Nb3Be2 (P4/mbm), (111) top surface, current in that plane and perpendicular to [10-1], single crystal with fully diffuse surfaces
functional: r2SCAN + a Boltzmann size-effect model
remark: not checked against measurements; its bulk resistivity comes from a calculation that missed its lab check
square-wire resistivity at 295 K (5 nm wide): 67.8 μΩ cm
square-wire resistivity at 295 K (10 nm wide): 56.1 μΩ cm
square-wire resistivity at 295 K (20 nm wide): 50.5 μΩ cm

gaseous W(OMe)2, name: dimethoxotungsten
functional: CCSD(T)//ωB97X-D3(BJ)
remark: not checked against measurements; the ion is at best metastable
anion vertical detachment energy: 0.93 eV

Co substitutional at the S site of freestanding single-layer 2H-WS₂
functional: HSE06
remark: such sites, shapes and spins missed their lab check
Bader charge of the Co atom (charge -1): 0.25 e

vacuum-separated Hf₀.₅Zr₀.₅O₂ (001) slab containing 6 cation planes and constructed from the non-centrosymmetric orthorhombic structure (space group Pca2_1), polar c axis, alternating Hf and Zr planes, 1 HCl adsorbed on each surface per 26 Å² cell, surfaces labeled by the as-cut polarization
functional: r2SCAN on r2SCAN+rVV10 geometries
remark: not checked against measurements; the film left that phase as it relaxed, and what it became depends on the search; rough, as the bare film leaves this phase
energy change from the bare film (per HCl taken up, negative if favorable): -1.450 eV

BH₂OC(CH₃)(CHC(CH₃)(O))(ads) on Ru(101̄5)
functional: detailed balance with unit sticking on r2SCAN+rVV10//rev-vdW-DF2
remark: the same calculation in rev-vdW-DF2 missed its lab check on binding energies
log10 of the desorption rate constant in s⁻¹ (200 °C): -20.1
log10 of the desorption rate constant in s⁻¹ (300 °C): -13.2
log10 of the desorption rate constant in s⁻¹ (400 °C): -8.4

gaseous PCl2(SH), name: dichloro(sulfanyl)phosphine
functional: CCSD(T)//ωB97X-D3(BJ)
remark: not checked against measurements
vertical ionization energy: 9.89 eV
adiabatic ionization energy: 9.29 eV
adiabatic electron affinity: 1.40 eV
anion vertical detachment energy: 3.32 eV

the gas-phase protolysis Ir(C2H4)2Cp + N2H4 → Ir(NH2NH)(C2H4)2 + CpH
functional: transition-state theory with Eckart tunneling on PBE0-D3(BJ)//ωB97X-D3(BJ)
remark: the same calculation in ωB97M-V missed its lab check on rates
log10 of the rate constant in cm³ molecule⁻¹ s⁻¹ (100 °C, high-pressure limit): -34.3
log10 of the rate constant in cm³ molecule⁻¹ s⁻¹ (200 °C, high-pressure limit): -30.2
log10 of the rate constant in cm³ molecule⁻¹ s⁻¹ (300 °C, high-pressure limit): -27.5
log10 of the rate constant in cm³ molecule⁻¹ s⁻¹ (400 °C, high-pressure limit): -25.6

the reaction Ni(Cp)* → Ni(cyclo[CCHCHCHCH])* + H* on Ni-terminated δ-Ni2Si(100) (axes b < a < c)
functional: harmonic transition-state theory on optB88-vdW//rev-vdW-DF2
remark: the same calculation in rev-vdW-DF2 missed its lab check on barriers
log10 of the forward rate constant in s⁻¹ (200 °C): 4.2
log10 of the forward rate constant in s⁻¹ (300 °C): 5.8
log10 of the forward rate constant in s⁻¹ (400 °C): 6.8
log10 of the backward rate constant in s⁻¹ (300 °C, per site at unit coverages): 10.9